HSE06 run on alpha-Al2O3 [R-3c], C on Al's site next to C on Al's site, charge +3, spin 1/2, about C1 symmetry finished: spin population summed over all Al atoms = -0.02 electrons, spin population summed over all C atoms = 0.00 electrons, spin population summed over all O atoms = 1.02 electrons
PBEsol on HSE06 geometries run on 2H-AlN, Zn-Y pair (Zn_{Al}–Y_{Al}), +1 charge state, S = 1, near-C1 symmetry finished: spin population summed over all Al atoms = 0.04 electrons, spin population summed over all N atoms = 1.82 electrons, spin population summed over all Y atoms = 0.04 electrons, spin population summed over all Zn atoms = 0.10 electrons